r2SCAN gives a magnesium dopant on a silver site in AgAuGa2Se4 (I-4, tetragonal) (substituted fraction x = 1/5) a cell parameter a of 5.953 angstrom, a lattice constant c of 11.25 angstrom, an average nearest-neighbor distance at the 4-coordinate dopant site of 2.606 angstrom and a volume change per atom of 0.969 %. HSE06+D3(BJ) predicts that 2H-Se2W has a calculated largest energy gap near the Fermi level of 1.205 eV and a calculated HOMO-LUMO gap of 1.205 eV. As measured, Se2W (P63/mmc) has a band gap of 1.2 eV (2H, bulk, indirect). r2SCAN gives a neutral Pt vacancy (site 5 of 5) in La2Pt8P (Cm) (33-atom cell, from the pure elements) an E_f of 1.99 eV. PBEsol gives AgAl6 (C2/m, monoclinic) a cell volume per atom of 16.2 Å3/atom. r2SCAN predicts that a rhenium dopant on a titanium site in rutile O2Ti (substituted fraction x = 1/16) has a net magnetic moment of the simulation cell (spin only) of 3 Bohr magnetons. LDA gives a (11-20)-oriented CuGaTe2 surface (P3m1, trigonal) (t_film = 8.5 Å) a calculated band gap Eg of 0.48 eV. In experiments on CuGaTe2 (I-42d), the band gap is 1.24 eV (300 K, p-type). r2SCAN predicts that Al substituting for Zn in Zr5ZnSn3 (P63/mcm) (1 in 4) has a ΔE_sub of -0.19 eV. rev-vdW-DF2 predicts that Ba4SrZn5 (P4/mmm, tetragonal) has a calculated band gap Eg of 0.00 eV. r2SCAN predicts that a tungsten dopant on a molybdenum site in MoO5Sr2 (C2/m, monoclinic) (substituted fraction x = 1/4) has a cell parameter a of 12.56 angstrom, a lattice parameter b of 6.331 angstrom, a lattice constant c of 7.116 angstrom, an average nearest-neighbor distance at the 4-coordinate dopant site of 1.782 angstrom and a volume change per atom of 0.167 %. SOGGA11 predicts that a zinc dopant on an aluminum site in AlGe7Hf4 (C2, monoclinic) (substituted fraction x = 1/4) has a DOS near EF (about ±0.4 eV) of 0.236 states/eV per atom. PBEsol+DMFT gives CoCu8 (I4/mmm, tetragonal) a largest persistent d-electron local moment in the paramagnet of 1.246 Bohr magnetons, a maximum instantaneous local moment of a d shell of 1.675 Bohr magnetons and a quasiparticle mass enhancement of 3.101. r2SCAN gives Ag2Al2SSe3 (C2, monoclinic) an average electron effective mass of 0.18 m₀. HISS gives neutral carbon in an interstitial position in Ag3InMg2 (Cmmm, orthorhombic) (36-site supercell) a DOS near EF (about ±0.4 eV) of 0.221 states/eV per atom. WC+SOC predicts that a phosphorus dopant on a selenium site in In2SeTe (R-3m, rhombohedral) (with 25% phosphorus) (remark: doubtful: the k-mesh, or the interpolation on it, may be too coarse) has a DOS near EF (about ±0.4 eV) of 0.368 states/eV per atom. r2SCAN gives a chromium dopant on a hafnium site in GeHf2 (I4/mcm, tetragonal) (substituted fraction x = 1/16) (remark: doubtful) a net magnetic moment of the simulation cell (spin only) of 1.478 Bohr magnetons and a largest local magnetic moment (spin contribution) of 3.248 Bohr magnetons. PBEsol predicts that neutral nitrogen in an interstitial position in C2NbTa (P-6m2, hexagonal) (relative to the pure elements, supercell of 32 atoms) (remark: doubtful) has an E_f of 1.47 eV. PET-OMAD-S (machine-learned potential) predicts that Al8Ni7Rh (Cmmm, orthorhombic) (dopant pair: middle) has a binding energy Eb of the defect pair (negative for attraction) of -0.001 eV. MS-B86bl gives neutral carbon in an interstitial position in Cr3V (Cmcm, orthorhombic) (32-site supercell) a DOS near EF (about ±0.4 eV) of 0.613 states/eV per atom. r2SCAN gives a gallium dopant on a silicon site (site 3 of 3) in CGeSiSn (Cm, monoclinic) (with 16.7% gallium) a cell parameter a of 18.92 angstrom, a lattice parameter b of 3.708 angstrom, a lattice constant c of 6.541 angstrom, an average nearest-neighbor distance at the 2-coordinate dopant site of 2.028 angstrom and a volume change per atom of 0.899 %. r2SCAN+rVV10 gives BiCsSTe (R3m, rhombohedral) (remark: doubtful) a hole effective mass (harmonic mean over directions) of 0.670 m₀. r2SCAN+D3(BJ) predicts that an indium dopant on a tin site (next to 6 S) in NbS5SeSn2 (P1, triclinic) (substituted fraction x = 1/8) has a DOS near EF (about ±0.4 eV) of 0.227 states/eV per atom. r2SCAN+D3(BJ) gives a (0 1 0)-oriented Ga2SrZn surface (Cmcm, orthorhombic) (t_film = 10.6 Å) a surface energy γ of 0.83 J m⁻². r2SCAN+D3(BJ) gives a two-dimensional crystal of Pt2S3Se3V (Cm, monoclinic) (1 layer thick) a magnetic moment of 0.11 μB/atom. r2SCAN gives the (100) surface of Pd5Ni2 (I4/mmm) (6.7 Å film) (remark: doubtful) a workfunction of 4.61 eV.